Simulation summary

## stannite-type Cu2FeGeS4, (001)-oriented surface, outermost layer a half-occupied layer of Cu, subsurface 2 S
DFT-r2SCAN results
computed surface electronic gap: 0.78 eV

## triclinic ordered Hf0.25Zr0.75O2 in P1, #1, N on the O site (N_O), 1a position (0.34, 0.36, 0.4), optimal growth conditions for forming this defect
r2SCAN with HSE06 band edges results
remark: further charges may be stable
formation energy for EF in the middle of the band gap: 1.46 eV